Task: estimate the r2SCAN+rVV10//rev-vdW-DF2 result for the reaction (CH3)2NNH2* → N(CH3)2* + NH2* on Ir(111) precovered with 1.9 hfac per nm² (1.61 nm² cell, hfac: hexafluoroacetylacetonate) (remark: the same calculation in rev-vdW-DF2 missed its lab check on clean surfaces' barriers).
Answer: forward barrier Ea,fwd, referenced to the adsorbed reactant 0.48 eV

Q: What does rev-vdW-DF2 give for the reaction Ru(cymene)(chd)* → Ru(cyclo[C(C(CH3)2)CHCHC(CH3)CHCH])(chd)* + H* on Ru(0001) precovered with 7.5 O per nm² (1.59 nm² cell, chd: 1,3-cyclohexadiene, cymene: p-cymene) (remark: this method missed its lab check on clean surfaces' barriers; includes a transfer of charge that depends on the cell, and is probably overstated)?
A: The forward barrier Ea,fwd, referenced to the adsorbed reactant is 0.68 eV.

Q: What does rev-vdW-DF2 give for the reaction HCl* → Cl* + H* on Al/Co-terminated CoAl(110) precovered with 7.7 Cl per nm² (0.91 nm² cell) (remark: this method missed its lab check on clean surfaces' barriers; the saddle is mainly another motion than the bond's breaking)?
A: The forward barrier Ea,fwd, referenced to the adsorbed reactant is 0.31 eV and the transition-state energy relative to the separately adsorbed products is 1.50 eV.

Task: estimate the optB88-vdW//rev-vdW-DF2 result for the reaction Pt(CH3)3(Cp)* → Pt(CH3)3* + (Cp)* on Si-terminated PtSi(011) (axes b < a < c) precovered with 5.7 Cl per nm² (1.58 nm² cell) (remark: the same calculation in rev-vdW-DF2 missed its lab check on clean surfaces' barriers; the surface itself rearranges; the layer rearranges into a higher form than its reference, and a lower one may exist; DFT didn't follow the whole path).
Answer: forward barrier Ea,fwd, referenced to the adsorbed reactant 0.96 eV and TS energy vs. gas-phase reactant 0.36 eV